First-principles data

SnPt₂S₂TeSe₃ in Cm, No. 8 was studied in LDA (remark: doubtful: it includes the strain energy of another functional's geometry), where its mixing enthalpy with respect to C2/m SnPt₂S₂Se₄ and C2/m SnPt₂S₂Te₄ equals -4.356 meV/atom.